r²SCAN gives the (101) surface of Pd4NiIn5 [P4/mmm] (12.6 Å film) a work function of 4.41 eV.

HSE predicts that As substituting for Se (site 1 of 5) in a sheet of Ga8Te3Se5 (20% As) (remark: doubtful) has a work function of 5.65 eV.